With r2SCAN-L, we obtain for tetragonal SrCa₁₁ (P4/mmm) a density of states within about 0.4 eV of the Fermi level of 1.152 states/eV per atom.
With LDA, we obtain for an isolated sheet of monoclinic ZrBrCl (P2₁/m) (2 layers) an electron affinity of 4.24 eV.
With r²SCAN, we obtain for Zn on the In site in monoclinic Au₃InBi₂ (C2/m) (1 in 6) (remark: doubtful: it includes the strain energy of another functional's geometry) a substitution energy of 0.54 eV.
With GGA-PBEsol, we obtain for the (010) surface of Sr2UCu2S5 (C2/m) (5.9 Å film) a net moment of 0.20 μB per atom.